DFT results

* CsVMo2O8 (P-3), Nb substituting for Mo, 1 in 6: r2SCAN0 (remark: doubtful: the result may have an error that comes from the set-up or the analysis) maximum local spin moment 1.344 μB
* Al₃Ag₂Ca₂ (No. 12), Cd on the Ag site (Cd_Ag), 1 of 12 replaced: HSE06 density of electronic states g(E) within roughly 0.4 eV on either side of the Fermi level 0.364 states/eV per atom
* MnFr₂Cl₄ (No. 139), neutral missing Mn atom (V_Mn), simulation box of 28 atoms: r2SCAN+rVV10 cell spin magnetic moment 3 μB, maximum local spin moment 4.493 μB
* RhYMg (No. 157), Hf on the Y site (Hf_Y), 1 of 9 replaced: r2SCAN+D3(BJ)-ATM+SOC density of electronic states g(E) within roughly 0.4 eV on either side of the Fermi level 0.554 states/eV per atom
* Al₆P₅Sb(1 0 0) surface (No. 5), film thickness 11.8 Å: r2SCAN valence band maximum below the vacuum level 5.51 eV
* C54 TiSi2 (Fddd), Ni substituting for Ti, 1 in 12: r2SCAN density of electronic states g(E) within roughly 0.4 eV on either side of the Fermi level 0.351 states/eV per atom
* β-Si₃N₄ (No. 176), Nb on the Si site (Nb_Si), 1 of 18 replaced: PBEsol cell spin magnetic moment 1 μB
* GaTi₂C(112̄0) surface (No. 160), film thickness 9.1 Å: PBEsol γ_surf 2.53 J/m2